Calculations on double perovskite La₂LiSbO₆ with HSE06 hybrid DFT yield a calculated band gap Eg of 6.00 eV.